Calculated properties

Zr-substituted anatase TiO2 (I41/amd) ([Zr] = 1.8×10²¹ cm⁻³, 6.25% of Ti sites) (neutral dopants in a periodic supercell, undoped r2SCAN lattice parameters, without SOC) was studied in r²SCAN (remark: not checked against measurements), where its host-band free-carrier count per dopant equals 0.00. Sc-doped InP (F-43m, 6.1×10²⁰ cm⁻³, 3.12% of In sites substituted) (regular array of uncharged dopant atoms, r2SCAN+rVV10-optimized cell of the undoped host, spin-orbit effects omitted) was studied in HSE06 on r2SCAN geometries (remark: not checked against measurements), where its host-band free-carrier count per dopant equals 0.00, its calculated undoped host band gap equals 1.393 eV and its calculated energy gap between the highest occupied and lowest unoccupied bands of the doped cell on the k-point mesh equals 1.525 eV. MgZnO2 (Pmc21) with Ge on 3.12% of the Mg sites (6.6×10²⁰ cm⁻³) (ordered alloy, periodic array of neutral dopants, at the undoped r2SCAN lattice, no spin-orbit coupling) was studied in TASK on r2SCAN geometries (remark: not checked against measurements; one dopant per cell can't show mixed charge states), where its host-band free-carrier count per dopant equals 0.00. InAs (F-43m) with Ti on 3.12% of the In sites (5.6×10²⁰ cm⁻³) (periodic array of neutral dopants, at the undoped r2SCAN+rVV10 lattice, site symmetry -42m, no spin-orbit coupling) was studied in TASK on r2SCAN geometries (remark: not checked against measurements; another form is close in energy, and other methods may prefer it; one dopant per cell can't show mixed charge states), where its host-band free-carrier count per dopant equals 0.00. Zn2SnO4 (P4122) doped with 3.1×10^21 cm^-3 Ge on Zn sites (12.5% substitution) (uncharged dopants in a regular array, each next to 4 oxygen atoms, r2SCAN lattice as before doping, point symmetry 2 at the dopant, SOC ignored) was studied in r²SCAN (remark: not checked against measurements; another form is close in energy, and other methods may prefer it; one dopant per cell can't show mixed charge states), where its host-band free-carrier count per dopant equals 0.00. Within HSE06 on r2SCAN geometries, 4H-SiC (space group P6₃mc) in which Ti replaces 6.25% of the Si atoms (3.0×10²¹ cm⁻³) (neutral dopant in a periodic supercell, quasi-cubic site with 4 C neighbors, undoped r2SCAN lattice parameters, 3m site symmetry, without SOC) (remark: not checked against measurements; another form is close in energy, and other methods may prefer it) is found to have a host-band free-carrier count per dopant of 0.00. Within TASK on r2SCAN geometries, R3m InGaZnO4 with La substituted for 6.25% of the In atoms (7.7×10²⁰ cm⁻³) (Ga/Zn layer-ordered crystal, periodic neutral dopants, pristine r2SCAN cell, no SOC) (remark: not checked against measurements) is found to have a host-band free-carrier count per dopant of 0.00. La-doped InGaZnO4 (R3m, 11.1% of Ga sites substituted, 1.4×10²¹ cm⁻³) (Ga/Zn layer-ordered crystal, periodic neutral dopants, pristine r2SCAN cell, no SOC) was studied in TASK on r2SCAN geometries (remark: not checked against measurements), where its host-band free-carrier count per dopant equals 0.00. monoclinic Ga2O3 (β phase, C2/m) with a substitutional As density of 6.3×10²⁰/cm³ (1.67% of the Ga lattice sites) (periodic neutral impurity centers of C1h symmetry, 6 O in the first coordination shell, pristine r2SCAN lattice vectors, non-SOC calculation) was studied in r²SCAN (remark: not checked against measurements; another form is close in energy, and other methods may prefer it; one dopant per cell can't show mixed charge states), where its host-band free-carrier count per dopant equals 0.00. Within r²SCAN, β-Ga2O3 (C2/m) with S on 1.11% of the O sites (6.3×10²⁰ cm⁻³) (periodic array of neutral dopants, site beside 3 Ga (1 of them tetrahedral), at the undoped r2SCAN lattice, no spin-orbit coupling) (remark: not checked against measurements) is found to have a host-band free-carrier count per dopant of 0.00. Within TASK on r2SCAN geometries, F-43m BP with [O_P] = 1.3×10²¹ cm⁻³ (3.12% of P sites) (neutral dopants in a periodic supercell, lattice constants fixed at the undoped r2SCAN values, 3m site symmetry, without SOC) (remark: not checked against measurements; one dopant per cell can't show mixed charge states) is found to have a host-band free-carrier count per dopant of 0.00. R3m InGaZnO4 with Sr substituted for 6.25% of the Zn atoms (7.7×10²⁰ cm⁻³) (Ga and Zn ordered into separate layers, periodic C1h impurity centers in the neutral charge state, lattice vectors from r2SCAN before doping, SOC off) was studied in r²SCAN (remark: not checked against measurements), where its host-band free-carrier count per dopant equals 0.00.